Compound; Symmetry; Functional; Remark; Result; expt.
silver bismuth sulfide (AgBiS2); Fd-3m; r²SCAN; -; magnetic moment 0.00 μB per atom; -
Bi1 La1 O3; R3c; HSE; -; volume 17.9 Å³ per atom; -
Cs3(OH)3·2H2O; Amm2; r²SCAN+rVV10; without LO-TO splitting; highest zone-center phonon 3752 cm⁻¹; -
Cr1 F6 Th1; P2/c; r²SCAN+rVV10; the magnetic order is undecided; magnetic moment 0.00 μB per atom; -
Be1 Si1 Zr1; P6_3/mmc; r²SCAN; -; "density 4.89 g/cm³; energy above competing phases -106 meV/atom; cohesive energy 5.50 eV/atom; states at Fermi level 0.14 per eV per atom"; density 4.95 g/cm³ (filled NiAs type, X-ray diffraction)
NiBrCl2; P2/m; r²SCAN+rVV10; -; formation energy -0.79 eV per atom; -
Na3I2Cl; P-3m1; HSE; -; calculated band gap 4.44 eV; -
Eu1 I1 O4 Sb2; P4/mmm; r²SCAN; -; "density 6.78 g/cm³; energy above competing phases 29 meV/atom; cohesive energy 4.32 eV/atom; states at Fermi level 0.42 per eV per atom"; -